First-principles data

Crystal & Symmetry & Case & Method & Remark & Effective mass of electrons [m_0] \\
\hline
C6H10O6 & C2, #5 & under 6 GPa pressure & optB86b-vdW & doubtful & 5.73 \\
GeO2 & I4/m, #87 & - & DFT-PBEsol & - & 0.32 \\
IrAsTe & Pca2_1, #29 & under uniaxial strain of -2.25% in the [010] direction, other dimensions fixed & TASK & - & 0.75 \\
La2AgAuO4 & P-1 & -1% uniaxial strain along [010] & r²SCAN-L & - & 0.65 \\